Calculated properties

At the r²SCAN level, Zn diffusing along the (112̄1)[11̄00] STGB of hcp Ru (remark: this method missed its lab check) shows a Q along [11̄00] (formation + migration) of 3.19 eV, a Q along [112̄6̄] (formation + migration) of 3.19 eV, an activation energy difference relative to bulk diffusion, along the easiest direction of -1.52 eV and a ΔQ + E_seg for the direction of lowest activation energy, with ΔQ = Qgb − Q_bulk of -2.12 eV. According to r2SCAN+rVV10, Mo_Al in Al1 Ga1 Sb2 [No. 115] (an ordered alloy) (remark: this charge state isn't settled) has a nearest-neighbour Mo–Sb distance, charge state 0 of 2.69 Å and an off-center distance of the Mo dopant, charge state 0 of 0.12 Å. According to PBEsol on r2SCAN geometries, Sn migration by the vacancy mechanism in HfC [Fm-3m] (on C's site, paired with a vacancy of C) (remark: the same calculation in r2SCAN missed its lab check) has an activation energy of diffusion at a fixed vacancy concentration of 3.29 eV. At the HSE06 level, Mg_Zr–Cl_O in monoclinic ZrO₂ [No. 14] (charge 0, spin 1/2, on the O site with 3 Zr at a mean 2.09 Å, about C1 symmetry, nucleus: Zr with 7 O at 2.05 to 2.33 Å, 2.15 Å from the atom with the most spin) (remark: this charge is never the stable one; the isotropic part is numerically unsure by about 3 MHz; the isotropic part lacks core polarization) shows a smallest-magnitude principal value of the ⁹¹Zr hyperfine tensor of 9.86 MHz, a ⁹¹Zr hyperfine interaction tensor eigenvalue of second-largest magnitude of 10.5 MHz and an A(⁹¹Zr) principal value (largest in magnitude) of 11.8 MHz. According to r²SCAN, PtSi [Pnma] (MnP-type structure, axes b < a < c, in shear on (010) along [100], other stresses relaxed) (remark: in r2SCAN the structure is unstable, or nearly so, even before it's strained) has a relative change in shear-plane spacing at 1.4% shear strain of 0.0 %, a relative change in shear-plane spacing at 3.5% shear strain of 0.1 %, a relative change in shear-plane spacing at 7% shear strain of 0.5 %, a relative change in shear-plane spacing at 10.5% shear strain of 0.9 %, a relative change in shear-plane spacing at 14% shear strain of 1.3 % and a relative change in shear-plane spacing at 17.5% shear strain of 1.5 %. According to r2SCAN+rVV10//rev-vdW-DF2, N₂H₄* dissociation to NH₂NH* and H* on the Mo(321) surface at a Cp precoverage of 2.4 nm⁻² (1.67 nm² cell) (remark: the same calculation in rev-vdW-DF2 missed its lab check on clean surfaces' barriers; the layer has a lower arrangement that the search missed) has a forward barrier Ea,fwd, referenced to the adsorbed reactant of 0.40 eV and a reverse barrier height, Eb,rev, from products at infinite separation on the surface of 1.36 eV. At the HSE06 level, Sb_In in In1 P1 (net spin 0 μB at charge +2 and 1 μB at charge +1) (remark: such barriers missed their lab check, and real ones can be far lower) shows a Marcus-theory energy barrier to electron capture, initial charge +2 of 0.04 eV, a classical hole-capture energy barrier from the crossing of the configuration-coordinate curves, initial charge +1 of 0.39 eV and a hole capture barrier from Marcus theory (initial charge state +1) of 0.32 eV. At the r2SCAN+rVV10 level, the ligand transfer F* + AlCl3 → Cl* + AlFCl2, which hands Cl to the added Zr atom (originally bonded to 6 F) on β-ZrF₄(100) plus one ZrF₄ formula unit (1.54 nm² cell) (remark: this method missed its lab check on barriers; a lower path may exist) shows an intrinsic activation energy (relative to the adsorbed reactant) of 0.77 eV, an energy of the transition state relative to the isolated reactants of -1.22 eV, a reverse activation energy from the adsorbed products of 0.17 eV and an overall activation barrier including product desorption (maximum energy increase from any state to a subsequent one) of 2.06 eV. At the LAK on r2SCAN geometries level, a Zn atom (bonded to 4 O; 2.67 Å from the defect) at interstitial H (charge +1; as a hydroxyl; nearest metals Ga at 2.3 Å, Zn at 2.4 Å, Zn at 2.5 Å, Zn at 2.7 Å and Ga at 2.9 Å) in amorphous 1:3:2 indium-gallium-zinc oxide (remark: such values missed their lab check; a learned potential made the glass; includes a lasting rearrangement of the glass) shows a ⁶⁷Zn quadrupole coupling constant (C_Q) of 32.2 MHz. At the r²SCAN level, vacancy-mediated migration of vanadium in Al2 Au1 [No. 225] (on Al's site, paired with a vacancy of Al) shows a Q_Bader(V), lowest-energy state of 0.74 e, a local magnetic moment on V in the most stable configuration of 2.14 Bohr magnetons, a defect-induced volume change upon relaxation, lowest-energy state of -2.0 Å3, a minimum V-Al distance in the ground state of 2.67 Å and a minimum V-Au distance in the ground state of 2.95 Å. At the RPBE on rescaled r2SCAN geometries level, (111) cleavage with Mo replacing Co atoms at the fracture plane in Co1 Si2 [No. 225] (fluorite-type structure, 2.05 Mo per nm² or 1 per 4 primitive cells of the plane, neutral cell, cut between atomic planes 1.53 Å apart, with Si outermost on both sides) (remark: not checked against measurements) shows a change in relaxed work of separation per Mo atom (bulk-to-surface segregation energy, negative if embrittling) of -0.73 eV, a relative change in relaxed W_sep vs. the pure crystal of -8.8 % and a relaxed work of separation W_sep (both surfaces combined) of 2.39 J/m^2. At the r2SCAN+rVV10//rev-vdW-DF2 level, the reaction CHCCHCHC* → CHCCH* + CHC* on N-terminated ε-TaN(10-11) (remark: the same calculation in rev-vdW-DF2 missed its lab check; the barrier may be far too high, as the path may not begin at the reactant's lowest pose) shows a forward barrier Ea,fwd, referenced to the adsorbed reactant of 1.05 eV. At the r2SCAN ΔSCF on r2SCAN+rVV10 geometries level, a W atom (bonded to 6 F, and to N of the surface) of intact adsorbed WF6 on clean (101̄0)-oriented GaN surface (coverage 1.01 per nm²) (remark: its lab check passed, but had no case like this; partly dissociated, with a bond stretched by over 18%; its calibration, in a metal, may not carry over; less sure, as electrons probably drifted into a level that the hole pulls down; functionals disagree widely; less sure for a transition metal in a compound) shows a W 4f7/2 core-level binding energy (CLBE, from the surface's pre-adsorption vacuum level, aligned to one measured peak) of 41.33 eV. At the r2SCAN with half a core hole level, an O atom (neighbours Ga at 1.82 Å (which has 4 O), Ga at 1.86 Å (4 O), Zn at 2.03 Å (4 O)) in amorphous Ga-Zn-O with Ga:Zn = 5:1 (defect-free, quenched sample 8, 1 eV broadening, energy scale calibrated to ZnO's measured peak) (remark: such values missed their lab check; a learned potential made the glass) shows an O K-edge onset energy (σ = 0.25 Mb) of 532.58 eV, an O K-edge absorption centroid position in the 528–548 eV window of 539.11 eV, an energy of the 1st of 4 peaks in the oxygen K-edge X-ray absorption spectrum of 534.1 eV, a position of the 2nd of 4 oxygen K-edge absorption peaks of 536.9 eV, an energy of the 3rd of 4 absorption maxima at the oxygen K edge of 539.6 eV and an energy of the 4th of 4 peaks in the oxygen K-edge X-ray absorption spectrum of 546.3 eV. At the r²SCAN level, substitutional Au on the Ge site at a perfect screw dislocation in Ge [No. 227] (Burgers vector 1/2⟨110⟩, line along ⟨110⟩, core structure: glide set, reconstructed with a double period, one defect per 16.1 Å of line) (remark: this method missed its lab check in Si; the clean dislocation would itself be charged) shows an Eb to the dislocation (q = -1, Eb > 0 attractive) of 1.40 eV. According to ωB97M-V//r2SCAN+rVV10, the reaction HfBr4* → Hf vacancy + HfBr4(g) at a top Hf atom (originally bonded to 6 F) on amorphous-state HfOF₂ (1.39 nm² cell) (remark: not checked against measurements; a state may be metastable; one site of one small amorphous model) has an energy to desorb the etch product of 2.56 eV. At the PBEsol level, the band of the symmetric Ga-C stretch of CH3 bonded to Ga (one mode per cell) at the reacting site after the step Hf-O-H* + GaMe3 → Hf-O-GaMe2* + CH4 (earlier: HfCl4 binds at O-H and loses Cl as HCl, then H2O replaces the grafted group's Cl with OH, releasing HCl (three times)) on hydroxylated α-cristobalite SiO₂(101) (single silanols, 4.9 OH/nm²) (1.6 nm² cell) (remark: not checked against measurements; the product may have lower forms) shows an IR band intensity per simulation cell (electric field along the surface normal) of 3.4 km/mol. According to r2SCAN-D4//ωB97X-D3(BJ), the product complex for the gas-phase ligand-exchange reaction RuF₅ + SiCl₄ → RuClF₄ + SiCl₃F (quartet) (remark: not checked against measurements) has a ΔH_298 with respect to the isolated reactants of -158.4 kJ mol⁻¹. According to r²SCAN, an O atom (bonded to 1 In and 2 Ga; 2.58 Å from the defect) at interstitial H (charge -1; as H on metal; nearest metals In at 1.8 Å, In at 2.1 Å, Ga at 2.7 Å, In at 3.2 Å and Ga at 3.4 Å) in amorphous In-Ga-O with In:Ga = 1:1 (remark: not checked against measurements; a learned potential made the glass; usually not the lowest form at this charge; includes a lasting rearrangement of the glass; without the cell's charged background, about 0.2 eV higher per unit of positive charge; with the core hole its sign may differ) has an O 1s binding energy shift in the initial-state approximation, relative to the O mean in the pristine film of -0.62 eV and an initial-state ΔBE(O 1s) vs. the same atom without the defect of -0.16 eV. According to r2SCAN+rVV10, S_O near the interface of monolayer MoS₂ capped with amorphous HfO₂ (0.9 Å into the amorphous HfO2 from interface 2, at a site bonded to 3 Hf, Fermi level at the VBM of monolayer MoS2, against orthorhombic S8 and O2 molecules) (remark: one site in one model; includes a wider rearrangement of the stack; not checked against measurements) has a defect formation energy in charge state +1 of 1.90 eV. According to PBEsol + Kubo-Greenwood, randomly distributed substitutional Cu on Ta sites in N1 Ta2 [No. 164] (12.1 per 100 lattice sites, or 18% of the Ta sites, atoms at rest, averaged over directions) has a ρ0 of 195 uOhm cm and a residual resistivity per unit defect concentration of 16 μΩ cm per % of sites. At the HSE06 on r2SCAN+rVV10 geometries level, rock salt Al0.67Sc0.33N with C on 2.08% of the anion sites and O on 2.08% of the anion sites (stress-free, one quasi-random Al32Sc16CN46O cell) (remark: not checked against measurements) shows a ΔE_VBM with respect to the wurtzite phase (aligned at anion sites) of 0.50 eV and a ΔCBM vs. wurtzite, anion alignment of -0.83 eV. At the ωB97M-V//r2SCAN+rVV10 level, the ligand transfer F* + Si(CH3)4 → CH3* + SiF(CH3)3, which hands CH3 to a top Pb atom (originally bonded to 7 F) on β-PbF₂ (111) facet (1.35 nm² cell) (remark: not checked against measurements) shows an adsorption energy before reaction (negative if bound) of -0.43 eV and a ΔE (separated reactants → separated products, most stable surface structure found) of 0.65 eV. At the r2SCAN+rVV10 level, single Mg atom on freestanding monolayer 1H-MoTe₂ with a V_Mo defect (where it lands) shows a QB(Mg) of 1.63 e and a nearest-neighbor Mg–Te distance of 2.79 Å.